{"formula": "Cd₄O₉Ta₂", "sg": "P3̄c1, trigonal", "case": "(0001) facet", "xc": "DFT (r2SCAN)", "ionization potential [eV]": 5.74}
{"formula": "MgAl2SiN4", "sg": "I-42m", "xc": "a fit to the RPA's screening (on r2SCAN's bands)", "reciprocal screening length [Å⁻¹]": 1.40}